Computed values

3-atom aluminum cluster supported on hydroxylated α-Al2O3(0001) bearing 15.3 bridging OH per square nanometre, lowest flat-lying form / r2SCAN+rVV10 / shortest Al-Al distance within the cluster 2.57 Å / shortest distance to a surface O atom 2.02 Å / net Hirshfeld spin moment on the cluster 0.6 μB / adhesion energy against the free cluster frozen in this shape (positive if bound) 1.94 eV
Al_3 cluster on α-cristobalite SiO2(101) with 4.9 single silanols per nm², lowest heaped or upright form / r2SCAN+rVV10 / shortest Al-Al distance within the cluster 2.42 Å / shortest distance to a surface O atom 1.94 Å / net Hirshfeld spin moment on the cluster 0.8 μB / adhesion energy against the free cluster frozen in this shape (positive if bound) 1.10 eV
Al_5 cluster adsorbed on Ta(110), lowest flat-lying form / r2SCAN+rVV10 / shortest Al-Al distance within the cluster 2.60 Å / shortest distance to a surface Ta atom 2.66 Å / net Bader charge on the cluster 0.05 e / net Hirshfeld spin moment on the cluster 0.0 μB / adhesion energy against the free cluster frozen in this shape (positive if bound) 12.80 eV
Al cluster with 6 atoms on H-covered Si(111), at one H per top Si atom, lowest flat-lying form / r2SCAN+rVV10 (remark: a lower flat form between the capping groups may have been missed; the flat form may be barely stable, or a saddle) / shortest Al-Al distance within the cluster 2.56 Å / shortest distance to a surface H atom 2.20 Å / net Bader charge on the cluster 0.28 e / net Hirshfeld spin moment on the cluster 0.0 μB / adhesion energy against the free cluster frozen in this shape (positive if bound) 0.70 eV
Al_6 cluster on monolayer WS2, lowest flat-lying form / r2SCAN+rVV10 / shortest Al-Al distance within the cluster 2.58 Å / shortest distance to a surface S atom 2.43 Å / net Hirshfeld spin moment on the cluster 1.1 μB / adhesion energy against the free cluster frozen in this shape (positive if bound) 2.00 eV
supported Al_6 cluster on bare c-TaN(100) with a distorted substrate, lowest flat-lying form / PBEsol (remark: a soft, vacancy-free slab, unlike the real crystal) / shortest Al-Al distance within the cluster 2.85 Å / shortest distance to a surface N atom 1.97 Å / net Bader charge on the cluster 3.05 e / net Hirshfeld spin moment on the cluster 0.0 μB / adhesion energy against the free cluster frozen in this shape (positive if bound) 12.45 eV
Al_3 cluster adsorbed on Cu(111), lowest flat-lying form / r2SCAN+rVV10 / shortest Al-Al distance within the cluster 2.69 Å / shortest distance to a surface Cu atom 2.39 Å / net Bader charge on the cluster 2.17 e / net Hirshfeld spin moment on the cluster 0.0 μB / adhesion energy against the free cluster frozen in this shape (positive if bound) 6.77 eV
3-atom Al cluster on TiN(111) terminated by a complete NH layer at the positions of the next N layer, lowest heaped or upright form / r2SCAN+rVV10 (remark: an idealized termination) / shortest Al-Al distance within the cluster 2.66 Å / shortest distance to a surface N atom 1.92 Å / net Bader charge on the cluster 2.93 e / net Hirshfeld spin moment on the cluster 0.0 μB / adhesion energy against the free cluster frozen in this shape (positive if bound) 5.72 eV